Simulation summary

Task: estimate the GGA-PBEsol result for La2YBiTe2 (space group Imm2) (-2.4% uniaxial strain along [001]).
Answer: electronic DOS in a window of about ±0.2 eV centered on the Fermi energy 0.550 states/eV per atom, strain energy 2.921 meV per atom and σ (uniaxial, tension positive) -1.177 GPa

Task: estimate the MGGAC result for Cd2 Co3 (space group P4/mmm).
Answer: electronic DOS in a window of about ±0.2 eV centered on the Fermi energy 0.482 states/eV per atom, degree of spin polarisation around EF -36.08 % and largest atomic spin magnetic moment 2.140 Bohr magnetons

Task: estimate the vdW-DF3-opt2 result for In2PSb (space group P-4m2) (at 1.5 GPa) (remark: doubtful).
Answer: electronic DOS in a window of about ±0.2 eV centered on the Fermi energy 0.401 states/eV per atom

Task: estimate the r²SCAN result for Y2CoPdC (space group P4/mmm) (+2% biaxial strain in the (001) plane, other dimensions held).
Answer: electronic DOS in a window of about ±0.2 eV centered on the Fermi energy 0.452 states/eV per atom, strain energy 11.78 meV per atom and mean in-plane normal stress in the tension-positive convention 5.123 GPa

Task: estimate the r²SCAN result for Ca1 Ir1 Pd1 (space group Imma) (keeping the CaIrNi lattice).
Answer: electronic DOS in a window of about ±0.2 eV centered on the Fermi energy 0.525 states/eV per atom

Q: What does r²SCAN give for Al1 Ba2 Ni1 (space group R3m) (keeping the Ba2PtAl lattice)?
A: The electronic DOS in a window of about ±0.2 eV centered on the Fermi energy is 1.117 states/eV per atom and the mean magnitude of the group velocity on the Fermi surface is 2.644 10⁵ m/s.

Task: estimate the WC result for Ni4 Si3 Sn1 (space group Cmm2).
Answer: electronic DOS in a window of about ±0.2 eV centered on the Fermi energy 0.289 states/eV per atom

Q: What does r²SCAN give for Sc3Mn2Pd (space group P4/mmm) (on the lattice of Ti3Mn2Pd)?
A: The electronic DOS in a window of about ±0.2 eV centered on the Fermi energy is 0.838 states/eV per atom, the degree of spin polarisation around EF is -69.67 % and the largest atomic spin magnetic moment is 1.731 Bohr magnetons.

Task: estimate the MS-B86bl result for As1 Bi2 Hf6 (space group P-62m).
Answer: electronic DOS in a window of about ±0.2 eV centered on the Fermi energy 0.730 states/eV per atom

Q: What does OFR2 give for TiSe2 (space group P63mc) (at 1 GPa) (remark: doubtful: the average over energy may be far from the value at the Fermi level itself, and can even change the other way)?
A: The electronic DOS in a window of about ±0.2 eV centered on the Fermi energy is 0.300 states/eV per atom.

Task: estimate the r²SCAN result for HfWTi2Si4 (space group Pmm2).
Answer: electronic DOS in a window of about ±0.2 eV centered on the Fermi energy 0.434 states/eV per atom

Q: What does MS0 give for MnNiAl2 (space group P4/mmm)?
A: The electronic DOS in a window of about ±0.2 eV centered on the Fermi energy is 0.355 states/eV per atom, the mean magnitude of the group velocity on the Fermi surface is 5.481 10⁵ m/s, the degree of spin polarisation around EF is -24.45 % and the largest atomic spin magnetic moment is 2.410 Bohr magnetons.

Task: estimate the HSE result for As1 Sc4 Sn1 Te2 (space group P2/m).
Answer: electronic DOS in a window of about ±0.2 eV centered on the Fermi energy 0.303 states/eV per atom

Task: estimate the r²SCAN result for Ni3 Ta2 (space group P4/nmm) (+0.5% (001) biaxial strain).
Answer: electronic DOS in a window of about ±0.2 eV centered on the Fermi energy 0.442 states/eV per atom, strain energy 0.762 meV per atom and mean in-plane normal stress in the tension-positive convention 1.746 GPa

Q: What does DFT-LDA give for NbCo4Pt (space group F-43m) (-1.5% biaxial strain in the (001) plane)?
A: The electronic DOS in a window of about ±0.2 eV centered on the Fermi energy is 1.642 states/eV per atom, the degree of spin polarisation around EF is -59.70 %, the largest atomic spin magnetic moment is 0.886 Bohr magnetons, the magneto-crystalline anisotropy energy per atom (positive values indicate an easy axis) is -0.171 meV per atom, the MCA energy density (+ easy axis, − easy plane) is -2.388 MJ/m³ and the μ_orb of the most magnetic element is 0.033 Bohr magnetons.

Q: What does HSE give for Mo5 W3 (space group Imm2) (keeping the Nb3Mo5 lattice)?
A: The electronic DOS in a window of about ±0.2 eV centered on the Fermi energy is 0.411 states/eV per atom.